DFT results

C24H20O4 (P21/c, no. 14)
functional: HISS
computed lowest direct bandgap: 0.999 eV

SrBaBi (I4/mmm)
functional: GGA-PBEsol
E_f: -0.8 eV/atom

Mn3As2O8 (P-1)
functional: HSE06
remark: not the ground state
computed VBM–CBM gap: 2.7 eV

ZrNbPt2Pd4 (P4/mmm)
functional: r²SCAN
ρ_calc: 13.14 g/cm3
average nearest-neighbor distance: 2.773 Å
lattice parameter a: 5.583 Å
unit-cell edge length c: 4.055 Å
average distance from the Nb site to its 12 nearest neighbors: 2.805 Å

intermetallic Li2PtIn (F-43m, no. 216)
functional: GGA-PBEsol
DOS near EF (about ±0.2 eV): 0.353 states/eV per atom
average Fermi velocity: 8.788 10⁵ m/s
G_Hill: 24.43 GPa
modulus of elasticity (Hill average): 66.71 GPa
C11: 93.28 GPa
C12: 77.00 GPa

MgZr3Ir2NiIn2 (Amm2, no. 38)
functional: rVV10
DOS near EF (about ±0.2 eV): 0.624 states/eV per atom

BaAgCu2 (R-3m)
functional: r2SCAN+SOC
DOS near EF (about ±0.2 eV): 0.409 states/eV per atom
average Fermi velocity: 5.583 10⁵ m/s

intermetallic Sc3VRu4 (R-3m, no. 166)
functional: PBEsol+DMFT
largest screened d-shell local moment in the paramagnetic phase: 0.116 Bohr magnetons
max. instantaneous d moment: 1.824 Bohr magnetons
quasiparticle mass renormalization: 1.119

CaBeZn2S4 (calcium beryllium zinc sulfide) (I-42m, no. 121)
functional: PET-OMat-S (machine-learned potential)
lowest q = 0 optical phonon frequency ν_opt (minus sign if imaginary): 95.00 1/cm

MgAg2SiTeSe3 (Cc, no. 9)
functional: vdW-DF-C09
DOS near EF (about ±0.4 eV): 0.376 states/eV per atom

Hf5C4O (Immm, no. 71)
functional: r²SCAN
ρ_calc: 12.82 g/cm3
average nearest-neighbor distance: 2.258 Å
lattice parameter a: 3.276 Å
cell length b: 4.602 Å
average distance from the Hf site to its 6 nearest neighbors: 2.315 Å

PtN2 (Pa-3), +0.5% uniaxial strain along [001]
functional: GGA-PBEsol
mean atomic volume: 9 Å³ per atom

In3GaS4 (indium gallium sulfide) (Cm, no. 8), (100)-plane biaxial strain: +2%, cell clamped out of plane
functional: TPSSh
computed VBM–CBM gap: 1.3 eV

VNiSb (vanadium nickel antimonide) (P63/mmc, no. 194)
functional: r²SCAN
remark: doubtful
mean atomic volume: 15 Å³ per atom

Co2B (I4/mcm), +0.5% uniaxial strain along [110]
functional: GGA-PBEsol
mean strain normal to the load axis: -0.179 %

Ta2Zn2C (R-3m)
functional: GGA-PBEsol
bulk modulus: 146 GPa